| compound | space group | case | theory | remark | distance from In to its nearest atom (in the bulk, charge -1) [Å] | Löwdin charge of In (in the bulk, charge -1) [e] |
|---|---|---|---|---|---|---|
| SiC (silicon carbide) | F-43m | In on Si's site at the C core of the Lomer edge dislocation, Burgers vector 1/2⟨110⟩, line along ⟨110⟩, glide plane (001), core structure: 5/7 ring, one defect per 12.3 Å of line | r2SCAN | the crystal between the cell's cores is strongly sheared | 2.12 | 0.66 |